Compound  System  Method  Remark  Result
H at the Σ5 (001) twist grain boundary in fcc Ir  one solute atom per 0.74 nm²  RPBE  only its sign in r2SCAN was checked against measurements  change in Griffith work of interfacial separation per solute atom (Rice-Wang, negative if embrittling), solute at the energetically preferred site on either fracture surface -1.00 eV
Pb at the Σ9 (221)[1-10] symmetric tilt grain boundary in fcc Cu  one solute atom per 0.77 nm²  r2SCAN  only its sign was checked against measurements  change in Griffith work of interfacial separation per solute atom (Rice-Wang, negative if embrittling), solute at the energetically preferred site on either fracture surface -2.04 eV; change in work of separation per area, solute in the most favourable surface site on either side of the fracture -0.43 J/m^2
fluorine solute at the Σ9 (221)[1-10] coincidence-site-lattice symmetric tilt boundary in bcc molybdenum  one solute atom per 0.89 nm²  RPBE  only its sign in r2SCAN was checked against measurements  change in Griffith work of interfacial separation per solute atom (Rice-Wang, negative if embrittling), solute kept at the site where cleavage finds it -2.66 eV
W at the coincidence interface of Mo(001) with TiN(001)  one solute atom per 0.79 nm², matched at 8:9 surface cells, rotated by 45°, TiN strained by -0.7% and -0.7%  PBEsol  the same calculation in r2SCAN missed its lab check; an idealized interface, with no sites tried inside the TiN  effect of solute on work of separation, per solute atom, Rice-Wang (positive = cohesion-enhancing, negative = embrittling), Mo-side fracture surface carrying the solute -0.14 eV
In at the (10-11)[1-210] symmetric tilt grain boundary in hcp Ru  one solute atom per 0.66 nm²  PBEsol  only its sign in r2SCAN was checked against measurements  change in Griffith work of interfacial separation per solute atom (Rice-Wang, negative if embrittling), solute kept at the site where cleavage finds it -1.99 eV
interstitially dissolved F at the [001] symmetric tilt Σ5 (310) boundary in CsCl-type NiAl  one solute atom per 0.78 nm²  PBEsol  not checked against measurements  change in Griffith work of interfacial separation per solute atom (Rice-Wang, negative if embrittling), solute kept at the site where cleavage finds it -2.07 eV
S substituting for Si at the coincidence interface of Si-terminated CoSi2(111) with N-terminated wurtzite AlN(000-1)  one solute atom per 1.10 nm², matched at 9:13 surface cells, rotated by 13.9°, AlN strained by 0.7% and 0.7%  PBEsol  the same calculation in r2SCAN missed its lab check; an idealized interface, with no sites tried inside the AlN; the conductor would break within itself first  ΔW_sep per solute atom (Rice-Wang), solute on the CoSi2 fracture surface, negative for embrittlement -1.57 eV
Ru-site P at the [1-10] symmetric tilt Σ3 (111) grain boundary in CsCl-type RuAl  one solute atom per 0.62 nm²  r2SCAN  not checked against measurements; the fracture surfaces are metastable  change in Griffith work of interfacial separation per solute atom (Rice-Wang, negative if embrittling), solute at the energetically preferred site on either fracture surface -1.55 eV; change in work of separation per area, solute in the most favourable surface site on either side of the fracture -0.40 J/m^2; segregation energy at the free surface for the solute in its preferred site on either fracture surface, zero at a substitutional site in bulk RuAl (negative = segregates) -3.34 eV
Si at the Σ5 (001) twist grain boundary in fcc Rh  one solute atom per 0.72 nm²  RPBE  only its sign in r2SCAN was checked against measurements  change in Griffith work of interfacial separation per solute atom (Rice-Wang, negative if embrittling), solute at the energetically preferred site on either fracture surface -0.06 eV